Computed values

tetragonal hafnium bismuth antimonide Hf4Bi7Sb (space group I-42m, #121) was studied in OFR2, where its energy of mixing from HfSb2 and HfBi2 in the P4/nmm structure equals -3.721 meV/atom.